r2SCAN with spin–orbit coupling predicts that AsTe in P-3m1 (remark: The undoped crystal's own electrons and holes change the coefficient by 10 μV/K or more up to 10¹⁹ per cm³ at 300 K, up to 10²⁰ at 600 K and up to 10²⁰ at 900 K, and the second set's often at heavier doping and lower temperature too. Those values, of which some even have their sign reversed, hang on the overlap, and on giving electrons and holes the same relaxation time. r2SCAN can close a real gap) has a σcc/τ at zero doping and T = 300 K of 2.4 ×10¹⁸ per Ω m s, a σcc/τ at zero doping and T = 600 K of 5.4 ×10¹⁸ per Ω m s and a σcc/τ at zero doping and T = 900 K of 8.6 ×10¹⁸ per Ω m s.
DFT (r2SCAN) predicts that Fe55Al20B25 metallic glass (at.%) (remark: a learned potential made the glass) has an elastic modulus of 161.848 GPa.